Task: estimate the LC-ωPBE-D3(BJ)/SMD//B3LYP-D4 result for H2O2/F⁻-mediated oxidation of the Ge-Ge bond of Ge(OH)3-GeH3 (cluster model for Ge) in water (3 extra waters included explicitly, relative to the preassociated etchant at 1 M, multistep oxidation path) (remark: this method missed its lab check).
Answer: Gibbs energy of the reactant complex relative to the separated reactants (25 °C) 13.2 kJ/mol, Gibbs energy of the first transition state relative to the separated reactants (Ge-O forms and H transfer, 25 °C) 53.9 kJ/mol, Gibbs energy of the intermediate relative to the separated reactants (adduct, 25 °C) 54.9 kJ/mol, Gibbs energy of the second transition state relative to the separated reactants (Ge-O forms, Ge-Ge breaks, O-O breaks and 2 H transfers, 25 °C) 143.4 kJ/mol and Gibbs energy of the product complex relative to the separated reactants (25 °C) -352.2 kJ/mol

Task: estimate the hybrid DFT (HSE06) result for B on Si's site next to interstitial Li in alpha-quartz SiO2 in P3221 (charge -1, spin 1/2, about C1 symmetry, nucleus: B with 4 O at 1.43 to 1.50 Å and 1 Li at 2.42 Å, part of the defect, 4.84 Å from the atom with the most spin) (remark: this charge is never the stable one; in a test radical the isotropic part was over 25% off the all-electron value).
Answer: principal ¹¹B hyperfine value (smallest in size) 0.22 MHz, principal ¹¹B hyperfine value (middle in size) 0.36 MHz, principal ¹¹B hyperfine value (largest in size) 1.40 MHz and core-polarization part of the isotropic ¹¹B hyperfine coupling 0.04 MHz

Q: What does r2SCAN+rVV10 on rev-vdW-DF2 geometries give for an ordered monolayer of the carboxylic acid C9H18O2 (R-COOH → RCOO* + ½ H2, R = octyl) on Cu(110) (clean surface) (remark: not checked against measurements; a thicker slab binds a little more weakly; a small difference, which magnifies errors)?
A: The reaction energy per added molecule (on going from 3.72 to 4.46 per nm², negative if favourable) is -2.0 eV and the reaction energy per added molecule (on going from 4.46 to 5.58 per nm², negative if favourable) is -2.0 eV.

Task: estimate the hybrid DFT (HSE06) result for C on Si's site next to vanadium (V, which isn't a vacancy) on Si's site in 4H-SiC in P63mc (4H polytype, charge 0, spin 1/2, on the quasi-cubic site of Si and the quasi-cubic site of Si, about C1 symmetry, nucleus: Si with 4 C at 1.87 to 1.89 Å, 3.15 Å from the atom with the most spin).
Answer: net spin on the atom (in its Voronoi cell) 0.008 electrons, net s spin on the atom (in its PAW sphere) 0.003 electrons, net p spin on the atom (in its PAW sphere) 0.005 electrons and net d spin on the atom (in its PAW sphere) -0.001 electrons

Task: estimate the harmonic transition-state theory on rev-vdW-DF2 result for Ti(CH3)Cl3* dissociation into Ti(CH3)Cl2* and Cl* on Al-terminated Al3Ti(110) with 17.1 preadsorbed H atoms per nm² (cell cross-section 1.4 nm^2) (remark: this method missed its lab check on clean surfaces' barriers; the search may have missed a lower arrangement of the layer; any barrier to entering the layer is left out; may be too fast, as any rise to the separated fragments isn't counted).
Answer: log10 of the reaction probability per collision from the gas (300 °C, if the layer doesn't block it) 0.0

Q: What does HISS give for the Si-W pair (SiHf–WHf) in monoclinic HfO2 in P2_1/c (total magnetization (μB): 1 for q = +1, 2 for q = 0, metastable minimum for q = 0) (remark: such values missed their lab check)?
A: The emission width at 0 K (electron capture at charge +1) is 0.59 eV.

Q: What does r2SCAN on HSE06 geometries give for the Mg-Zr pair (MgIn–ZrIn) in cubic In2O3 (charge +1, spin 1/2, on the In site with 6 O at a mean 2.18 Å and the In site with 6 O at a mean 2.19 Å, about C1 symmetry, nucleus: In with 6 O at 2.12 to 2.29 Å, 2.29 Å from the atom with the most spin) (remark: the isotropic part lacks core polarization)?
A: The isotropic ¹¹⁵In hyperfine coupling a is -50.5 MHz and the axial ¹¹⁵In hyperfine coupling b (A∥ = a + 2b) is -2.23 MHz.

Task: estimate the DD-PBE0 on HSE06 geometries result for the Be-F pair (BeGa–FO) in monoclinic Ga2O3 (charge +1, spin 1/2, on the Ga site with 4 O at a mean 1.84 Å and the O site with 3 Ga at a mean 1.91 Å, about C1 symmetry, nucleus: Ga with 4 O at 1.81 to 1.93 Å, 1.93 Å from the atom with the most spin) (remark: the isotropic part lacks core polarization).
Answer: isotropic ⁶⁹Ga hyperfine coupling a -67.6 MHz and axial ⁶⁹Ga hyperfine coupling b (A∥ = a + 2b) -1.26 MHz